Calculated properties

[DFT-r2SCAN] AlGaNP (P3m1), at a pressure of 1.5 GPa: lowest optical phonon at the zone centre (negative if imaginary) = 118.1 cm⁻¹